DFT results

| Crystal | Space group | System | Method | BEEF-vdW energy relative to the mixture of competing phases [meV per atom] |
|---|---|---|---|---|
| Ta4N5 | I4/m | compare: mixture | BEEF-vdW against the same mixture relaxed again | 41 |
| 211 MAX phase Ta2AlC | - | compare: mixture | BEEF-vdW against the same mixture relaxed again | -3 |